First-principles data

r2SCAN+rVV10 predicts that a Pt2Cd(211) slab (space group Fd-3m) has a work function of 4.87 eV.

DFT-r2SCAN gives the (100) surface of rock-salt ScSe (space group Fm-3m) a work function of 3.13 eV.

DFT-r2SCAN gives a Nb2CuSi2(201) slab (space group P4/mbm) a work function of 4.60 eV.

DFT-r2SCAN predicts that a Ca6Ag2Hg(111) slab (space group Immm) has a work function of 2.97 eV.

r2SCAN+rVV10 gives a Sr2Rh2Sb(110) slab (space group C2/c) a work function of 2.47 eV.

DFT-r2SCAN gives a TiBi2(110) slab (space group I4/mcm) a work function of 4.45 eV.

r2SCAN+rVV10 predicts that the (11-20) surface of Sc3Cu2Ga (space group P-3m1) has a work function of 3.89 eV.

DFT-r2SCAN predicts that the (130) surface of Cu2GaTe3 (space group Imm2) has a work function of 5.21 eV.

DFT-r2SCAN gives a Fe8Co2Ga(010) slab (space group C2/m) a work function of 3.83 eV.

DFT-r2SCAN gives a Ta4VGe3(110) slab (space group I4/mcm) a work function of 4.61 eV.

DFT-r2SCAN gives the (100) surface of MnFe5Al6 (space group Cmmm) a work function of 4.55 eV.

DFT-r2SCAN gives a Sc12Co6Te(110) slab (space group Im-3) a work function of 3.47 eV.

DFT-r2SCAN predicts that a Rh2SnAs(111) slab (space group P21/c) has a work function of 4.65 eV.

DFT-r2SCAN gives the (101) surface of TiP2 (space group Pnma) a work function of 4.43 eV.

r2SCAN+rVV10 gives a La2Co(40-1) slab (space group C2/m) (non-spin-polarized) a work function of 2.53 eV.

DFT-r2SCAN gives a Zr6O2N(10-10) slab (space group P-31m) a work function of 3.10 eV.

DFT-r2SCAN gives a ScFeCo2(01-12) slab (space group R-3m) a work function of 3.98 eV.

DFT-r2SCAN predicts that a Gd5Pd2Sb(001) slab (space group I4/mcm) has a work function of 3.65 eV.

DFT-r2SCAN gives the (001) surface of NbVP (space group Pnma) a work function of 4.23 eV.

DFT-r2SCAN predicts that a Ti6CN(2-1-12) slab (space group P-31c) has a work function of 3.91 eV.

DFT-r2SCAN gives the (10-12) surface of GdPt2Sn (space group P63/mmc) a work function of 3.84 eV.

DFT-r2SCAN gives the (041) surface of YNiIn2 (space group Cmcm) (no spin) a work function of 3.78 eV.

DFT-r2SCAN gives the (130) surface of Nb3V (space group Cmcm) a work function of 4.00 eV.

DFT-r2SCAN predicts that a LaRu2Si2N(112) slab (space group I4/mmm) has a work function of 4.04 eV.

DFT-r2SCAN predicts that a Ti4CoBi2(110) slab (space group I4/mcm) has a work function of 4.77 eV.

DFT-r2SCAN gives the (311) surface of HfAl2 (space group Fd-3m) a work function of 4.13 eV.

DFT-r2SCAN predicts that a Li3MgAg6(113) slab (space group P21/m) has a work function of 3.75 eV.

DFT-r2SCAN predicts that a Sr2InN(041) slab (space group Cmcm) has a work function of 2.79 eV.

r2SCAN+rVV10 predicts that the (520) surface of Ta3Al2N (space group P4132) has a work function of 4.04 eV.

DFT-r2SCAN predicts that a UCoGa5(112) slab (space group P4/mmm) has a work function of 4.03 eV.

DFT-r2SCAN predicts that a Nb5Mo(11-1) slab (space group C2/m) has a work function of 3.83 eV.

DFT-r2SCAN predicts that a beta-Nb2N(20-21) slab has a work function of 3.39 eV.